Simulation summary

Calculations on Te on P's site at the P core of the 30° Shockley partial in InP [F-43m] (Burgers vector 1/6⟨112⟩, line along ⟨110⟩, glide plane (111), core structure: glide set, with its core atoms paired along the line, one defect per 16.7 Å of line) with r2SCAN yield a shortest interatomic distance from Te in the bulk crystal (charge state +1) of 2.86 angstrom and a net charge on the tellurium atom from Löwdin population analysis, for the bulk defect with total charge +1 of 0.07 e.